[r²SCAN] α-quartz silica, defect pair of a C substitutional on Si and an interstitial H atom, charge -1, C1 symmetry, local vibrational mode: the 6th highest of 6, in a phonon gap: share of the mode's kinetic energy (on the defect's C) = 0.45, share of the mode's kinetic energy (on an O 1.40 Å from the defect's C) = 0.15, share of the mode's kinetic energy (on an O 1.41 Å from the defect's C) = 0.13, share of the mode's kinetic energy (on a nearby Si) = 0.07, share of the mode's kinetic energy (on the defect's H) = 0.05, angle of the motion from the c axis (for the defect's C) = 63 degrees
[r²SCAN] 2H-molybdenum disulfide (No. 194), defect pair of a F substitutional on S and an interstitial H atom, 2H polytype, at the measured lattice, charge 0, Cs symmetry, local vibrational mode: the 2nd highest of 3: share of the mode's kinetic energy (on the defect's H) = 0.94, share of the mode's kinetic energy (on the defect's F) = 0.04, angle of the motion from the c axis (for the defect's H) = 48 degrees
[r²SCAN] 4H-silicon carbide (No. 186), defect pair of an O substitutional on C and an interstitial H atom, 4H polytype, charge +1, C1 symmetry, local vibrational mode: the 2nd highest of 4, a bend or wag of H across its bonds to Si and Si (remark: the structure may be metastable in r2SCAN): share of the mode's kinetic energy (on the defect's H) = 0.83, share of the mode's kinetic energy (on the defect's O) = 0.07, share of the mode's kinetic energy (on a Si 1.49 Å from the defect's H) = 0.02, angle of the motion from the c axis (for the defect's H) = 46 degrees
[r²SCAN] beta-silicon nitride, antisite N on the Si sublattice, charge 0, C1 symmetry, local vibrational mode: the 3rd highest of 3 found about its light atoms, mainly a stretch of N-N, in a phonon gap (remark: further local modes may be missing; may lie within the host's longitudinal optical band): share of the mode's kinetic energy (on the defect's N) = 0.19, share of the mode's kinetic energy (on an N 1.46 Å from the defect's N, the higher in share of 2 such) = 0.19, share of the mode's kinetic energy (on an N 1.46 Å from the defect's N, the lower in share of 2 such) = 0.13, share of the mode's kinetic energy (on a nearby Si) = 0.07, share of the mode's kinetic energy (on a nearby N) = 0.07, share of the mode's kinetic energy (on an N 1.44 Å from the defect's N) = 0.05
[r²SCAN] wurtzite ZnO (P63mc), Ag on Zn's site next to interstitial H, charge 0, Cs symmetry, local vibrational mode: the 4th highest of 4, mostly of atoms other than the defect's H, in a phonon gap: share of the mode's kinetic energy (on an O 0.98 Å from the defect's H) = 0.74, share of the mode's kinetic energy (on the defect's H) = 0.05, share of the mode's kinetic energy (on an Ag 1.96 Å from the defect's H) = 0.02
[r²SCAN] polar orthorhombic hafnium oxide (No. 29), defect pair of an interstitial H atom and a native O interstitial, charge +1, at a 3-fold site of O, C1 symmetry, local vibrational mode: the 2nd highest of 4, mainly a stretch of O-O (remark: the structure may be metastable in r2SCAN): share of the mode's kinetic energy (on an O 1.45 Å from the defect's O) = 0.52, share of the mode's kinetic energy (on the defect's O) = 0.46
[r²SCAN] sapphire (alumina), defect pair of a C substitutional on Al and a C substitutional on Al, charge +2, Ci symmetry, local vibrational mode: the highest of 6, shared by the defect's C and C: share of the mode's kinetic energy (on the other of the defect's two C) = 0.36, share of the mode's kinetic energy (on one of the defect's two C) = 0.35, share of the mode's kinetic energy (on an O 1.27 Å from the defect's C, the higher in share of 2 such) = 0.12, share of the mode's kinetic energy (on an O 1.27 Å from the defect's C, the lower in share of 2 such) = 0.11, angle of the motion from the c axis (for the other of the defect's two C) = 85 degrees
[r²SCAN] silicon, defect pair of a substitutional B dopant and an interstitial H atom, charge 0, C3v symmetry, local vibrational mode: the 2nd highest of 3, 2-fold degenerate: share of the mode's kinetic energy (on the defect's B) = 0.79, share of the mode's kinetic energy (on a Si 2.07 Å from the defect's B, the highest in share of 3 such) = 0.07, share of the mode's kinetic energy (on a Si 2.07 Å from the defect's B, the 2nd highest in share of 3 such) = 0.07, share of the mode's kinetic energy (on a Si 2.07 Å from the defect's B, the 3rd highest in share of 3 such) = 0.07
[r²SCAN] diamond-cubic Ge (Fd-3m), B on Ge's site next to interstitial H, at the measured lattice, charge 0, C3v symmetry, local vibrational mode: the 4th highest of 4, a bend or wag of H across its bond to B, 2-fold degenerate: share of the mode's kinetic energy (on the defect's H) = 0.89, share of the mode's kinetic energy (on the defect's B) = 0.07
[r²SCAN] zinc-blende SiGe (F-43m), P on Ge's site next to interstitial H, an ordered alloy, charge 0, C3v symmetry, local vibrational mode: the 4th highest of 4, 2-fold degenerate: share of the mode's kinetic energy (on a Si 1.54 Å from the defect's H) = 0.32, share of the mode's kinetic energy (on the defect's P) = 0.16, share of the mode's kinetic energy (on a Si 2.32 Å from the defect's P, the highest in share of 3 such) = 0.10, share of the mode's kinetic energy (on a Si 2.32 Å from the defect's P, the 2nd highest in share of 3 such) = 0.10, share of the mode's kinetic energy (on a Si 2.32 Å from the defect's P, the 3rd highest in share of 3 such) = 0.09, share of the mode's kinetic energy (on a nearby Ge) = 0.03
[r²SCAN] gallium nitride, defect pair of a Fe substitutional on Ga and a Si substitutional on Ga, charge +1, C1 symmetry, local vibrational mode: the 5th highest of 7, in a phonon gap: share of the mode's kinetic energy (on the defect's Si) = 0.42, share of the mode's kinetic energy (on an N 1.78 Å from the defect's Si, the higher in share of 2 such) = 0.10, share of the mode's kinetic energy (on an N 1.77 Å from the defect's Si) = 0.09, share of the mode's kinetic energy (on a nearby Fe) = 0.07, share of the mode's kinetic energy (on a nearby Ga) = 0.06, share of the mode's kinetic energy (on an N 1.78 Å from the defect's Si, the lower in share of 2 such) = 0.05
[r²SCAN] IGZO (No. 10), defect pair of an interstitial H atom and a native O interstitial, Ga and Zn ordered in rows, charge -1, C1 but nearly Cs symmetry, local vibrational mode: the 2nd highest of 4 found about its light atoms, a bend or wag of H across its bond to O (remark: the defect has a further local mode, which wasn't calculated): share of the mode's kinetic energy (on the defect's H) = 0.70, share of the mode's kinetic energy (on the defect's O) = 0.15, share of the mode's kinetic energy (on an O 2.36 Å from the defect's O) = 0.07
[r²SCAN] HZO (No. 7), defect pair of a F substitutional on O and an interstitial H atom, polar orthorhombic phase, Hf and Zr in alternate (001) planes, charge -2, at a 3-fold site of O, C1 symmetry, local vibrational mode: the highest of 3: share of the mode's kinetic energy (on the defect's H) = 0.99
[r²SCAN] beta-Ga2O3 (C2/m), interstitial O, charge +1, at a 3-fold site of O, C1 symmetry, local vibrational mode: the only one, mainly a stretch of O-O: share of the mode's kinetic energy (on the defect's O) = 0.50, share of the mode's kinetic energy (on an O 1.33 Å from the defect's O) = 0.49
[r²SCAN] zinc-blende GaAs (F-43m), Si on As's site, charge -1, Td symmetry, local vibrational mode: the only one, 3-fold degenerate: share of the mode's kinetic energy (on the defect's Si) = 0.79, share of the mode's kinetic energy (on a Ga 2.37 Å from the defect's Si, the highest in share of 4 such) = 0.05, share of the mode's kinetic energy (on a Ga 2.37 Å from the defect's Si, the 2nd highest in share of 4 such) = 0.05, share of the mode's kinetic energy (on a Ga 2.37 Å from the defect's Si, the 3rd highest in share of 4 such) = 0.05, share of the mode's kinetic energy (on a Ga 2.37 Å from the defect's Si, the 4th highest in share of 4 such) = 0.05
[r²SCAN] bixbyite In2O3 (Ia-3), Ga on In's site next to interstitial H, charge +1, C1 symmetry, local vibrational mode: the 4th highest of 4, mostly of atoms other than the defect's H, in a phonon gap: share of the mode's kinetic energy (on an O 0.98 Å from the defect's H) = 0.35, share of the mode's kinetic energy (on a nearby O) = 0.20